Simulation summary

compound & system & theory & remark & log10 of the forward rate constant in s⁻¹ (200 °C) & log10 of the forward rate constant in s⁻¹ (300 °C) & log10 of the forward rate constant in s⁻¹ (400 °C) & log10 of the backward rate constant in s⁻¹ (300 °C, per site at unit coverages) \\
\hline
reaction Ni(CH3CH(CH3)NC(CH3)NC(CH3)CH3)(iPr-amd)* → Ni(iPr-amd)* + CH3CH(CH3)NC(CH3)NC(CH3)CH3* on Al-terminated Ni2Al3(10-11) & iPr-amd: N,N'-diisopropylacetamidinate & harmonic transition-state theory on r²SCAN+rVV10//rev-vdW-DF2 & the same calculation in rev-vdW-DF2 missed its lab check on barriers; the saddle has no imaginary mode on a rigid slab & 7.0 & 8.0 & 8.7 & -4.7 \\